Simulation summary

We ran PET-OMat-S (machine-learned potential) on triclinic MnGa2S2Se2 (space group P1, no. 1) and found that its formation enthalpy is -0.62 eV atom⁻¹.
When HfZrTa6Ge4 (space group Amm2) is calculated with MS-B86bl (remark: doubtful: it includes the strain energy of another functional's geometry), the formation enthalpy is -0.46 eV atom⁻¹.
We ran LDA on wurtzite AlSb (space group P63mc) and found that its formation enthalpy is -0.15 eV atom⁻¹. In the lab, AlSb (F-43m) shows a formation enthalpy of -50.4 kJ/mol (298 K).
When trigonal ScTaNb (space group P3m1, no. 156) is calculated with LDA (remark: doubtful: it includes the strain energy of another functional's geometry), the formation enthalpy is 0.14 eV atom⁻¹.
When monoclinic ZnHg2S3 (space group Cc, no. 9) is calculated with SevenNet-0 (machine-learned potential), the formation enthalpy is -0.34 eV atom⁻¹.
We ran TM on SrNiIn (space group Pnma) (remark: doubtful: it includes the strain energy of another functional's geometry) and found that its formation enthalpy is -0.19 eV atom⁻¹.
We ran SevenNet-l3i5 (machine-learned potential) on orthorhombic Rb2PdF3I (space group Amm2, no. 38) and found that its formation enthalpy is -1.90 eV atom⁻¹.
We ran PET-MAD-S 1.6+D3(BJ) (machine-learned potential) on triclinic SrMg3PbN4 (space group P-1, no. 2) (P1-ordered, unlike-pair fraction 27%) and found that its formation enthalpy is -0.61 eV atom⁻¹.
We ran PBEsol on trigonal Cd3Zn3S2Se4 (space group P3m1, no. 156) and found that its formation enthalpy is -0.62 eV atom⁻¹.
When orthorhombic Ta3CdN (space group Cmcm, no. 63) is calculated with HSE06 (remark: doubtful: it includes the strain energy of another functional's geometry), the formation enthalpy is -0.43 eV atom⁻¹.
When rhombohedral ScCu3AlO6 (space group R3m, no. 160) is calculated with r²SCAN (remark: doubtful: it includes the strain energy of another functional's geometry), the formation enthalpy is -1.91 eV atom⁻¹.
When rhombohedral SrHgS2O8 (space group R-3, no. 148) is calculated with WC (remark: doubtful: it includes the strain energy of another functional's geometry), the formation enthalpy is -1.65 eV atom⁻¹.
We ran r2SCAN+D3(BJ)-ATM on rhombohedral Zr4C3O (space group R-3m, no. 166) and found that its formation enthalpy is -1.56 eV atom⁻¹.
We ran vdW-DF2 on orthorhombic Ca2FeO3 (space group Immm, no. 71) (remark: doubtful: it includes the strain energy of another functional's geometry) and found that its formation enthalpy is -2.66 eV atom⁻¹.
When monoclinic Fe5CoNi (space group Cm, no. 8) is calculated with r²SCAN, the formation enthalpy is -0.09 eV atom⁻¹.
When In2B2P3As (space group P3m1) is calculated with RPA@r2SCAN, the formation enthalpy is 0.01 eV atom⁻¹.
When LiZrPtIn (space group P4/nmm) is calculated with PBEsol, the formation enthalpy is -0.64 eV atom⁻¹.
We ran HSE06 on CaBi2ZrO6 (space group R3) and found that its formation enthalpy is -2.28 eV atom⁻¹.
When tetragonal WNi8 (space group I4/mmm, no. 139) is calculated with N12, the formation enthalpy is -0.08 eV atom⁻¹.
When tetragonal La5As4Bi (space group I4/mmm, no. 139) is calculated with PBEsol, the formation enthalpy is -1.41 eV atom⁻¹.
We ran r2SCAN+rVV10 on rhombohedral Ge4SiC5 (space group R3m, no. 160) and found that its formation enthalpy is 0.80 eV atom⁻¹.
When rhombohedral Cd3ZnSe2Te2 (space group R3m, no. 160) is calculated with r²SCAN, the formation enthalpy is -0.64 eV atom⁻¹.
When L10 CoNi (space group P4/mmm) (started as P4/mmm) is calculated with RPA@PBEsol (remark: doubtful: it includes the strain energy of another functional's geometry), the formation enthalpy is 0.00 eV atom⁻¹.
We ran PBEsol on tetragonal SrLi4Ge3 (space group P4/mmm, no. 123) and found that its formation enthalpy is -0.31 eV atom⁻¹.